DFT results

With HSE12s+SOC, we obtain for the (11-20) surface of InAl4N2P3 (R3m) (5.5 Å film) a calculated E_g^dir of 1.471 eV.